We ran r2SCAN on Ca3Mg9Pd2 in Immm, No. 71 and found that its volume is 24 Å³/atom.
When C10H18N2O2 in P-1 is calculated with r²SCAN+rVV10, the shear modulus is 5.0 GPa, the Young's modulus is 13.0 GPa, the Poisson ratio is 0.30, the density is 1.21 g/cm³, the hydrostatic bulk modulus is 9.5 GPa and the universal anisotropy index is 3.4.
We ran r2SCAN on TaSiSb in P4/nmm, No. 129 (remark: metallic, and in good metals electrons carry most of the heat) and found that its electronic thermal conductivity by Wiedemann Franz at 300 K is 25 W/(m K), its bulk over shear modulus is 1.42, its longitudinal sound speed is 5.32 km/s, its transverse sound speed is 3.21 km/s, its mean sound speed is 3.55 km/s, its Debye temperature is 402 K and its minimum lattice thermal conductivity is 0.94 W/(m K).
When Ba4RhCu in P2/m, No. 10 is calculated with r²SCAN+rVV10, the mean Bader basin volume (Ba) is 44.5 Å³, the mean Bader basin volume (Rh) is 41.0 Å³ and the mean Bader basin volume (Cu) is 40.1 Å³.